DFT results

an isolated pair of neutral S and Br atoms, lowest electronic state found by scalar-relativistic r²SCAN => energy of the next electron configuration found above the lowest (0.7 Å apart) 0.60 eV, energy of the next electron configuration found above the lowest (0.8 Å apart) 0.43 eV, energy of the next electron configuration found above the lowest (0.9 Å apart) 0.74 eV
two-atom system of uncharged Mg and Pd in free space, lowest electronic state identified by scalar-relativistic r²SCAN => energy of the next electron configuration found above the lowest (0.6 Å apart) 0.52 eV, energy of the next electron configuration found above the lowest (0.8 Å apart) 0.68 eV, energy of the next electron configuration found above the lowest (0.9 Å apart) 0.06 eV, energy of the next electron configuration found above the lowest (1 Å apart) 0.23 eV, energy of the next electron configuration found above the lowest (1.1 Å apart) 0.22 eV, energy of the next electron configuration found above the lowest (1.2 Å apart) 0.72 eV